{"compound": "decomposition of chemisorbed or physisorbed CHC to surface-bound C2 and H on Al/Ni-terminated NiAl(110)", "method": "RPBE//rev-vdW-DF2", "activation barrier relative to the adsorbed reactant [eV]": 1.33}
{"compound": "pentamolybdenum trisilicide", "space_group": "I4/mcm", "system": "vacancy on the Si sublattice, site of multiplicity 4 and symmetry 422", "method": "RPBE + dilute-defect thermodynamics with r2SCAN vibrations", "remark": "the same calculation in r2SCAN missed its lab check on diffusion in compounds", "log10 of the equilibrium defect concentration per lattice site at 400 °C in the stoichiometric crystal": -10.4, "log10 of the equilibrium defect concentration per lattice site at 400 °C with 0.2 at.% excess Mo": -7.0, "log10 of the equilibrium defect concentration per lattice site at 400 °C with 0.2 at.% excess Si": -14.4}
{"compound": "4H-silicon carbide", "space_group": "P63mc", "system": "vacancy on the C sublattice, charge-state-specific ground-state geometry", "method": "DFT (r2SCAN)", "remark": "not checked against measurements", "lowest principal value of the elastic dipole tensor for q = +2, EF = E_VBM (positive = expansive) [eV]": -4.3, "middle principal elastic dipole moment at charge +2, Fermi level at VBM (sign convention: positive expands the crystal) [eV]": 2.5, "largest principal value of the elastic dipole tensor in charge state +2 with the Fermi level at the VBM (positive for lattice expansion) [eV]": 2.5}
{"compound": "diffusion of the O vacancy along the (-101) twin boundary in monoclinic HfO2", "system": "q = +2", "method": "DFT (PBEsol)", "remark": "not checked against measurements; no finite-size charge correction", "energy barrier to migration along [010] [eV]": 1.68, "energy barrier to migration along [-10-1] [eV]": 1.28, "lowest activation energy for migration along the boundary minus that in the bulk [eV]": 0.51}